Computed values

We ran r2SCAN+rVV10 on CH5Br3SZn (P1) and found that its energy above hull is 4 meV/atom, its cohesive energy is 3.04 eV/atom and its density is 3.01 g/cm³.